1. TiPd7 (C2/m), Ni substituting for Pd (next to 12 Pd), 1 in 28: r²SCAN+rVV10 density of states within about 0.4 eV of the Fermi level 0.814 states/eV per atom, spin polarisation near the Fermi level -5.19 %, net spin moment of the cell 1.319 μB, largest spin moment on one atom 1.098 μB
2. Cl6CsHgIn (No. 149), (11-20) surface plane, 6.8 Å film: hybrid DFT (HSE06) surface energy 0.05 J/m²
3. BrH2Lu, V_Br× center in a sheet, 32-atom cell: DFT (r2SCAN) net spin moment of the cell 1 μB, largest spin moment on one atom 0.048 μB
4. MoNbW3 (No. 42): hybrid DFT (HSE06) calculated band gap 0.00 eV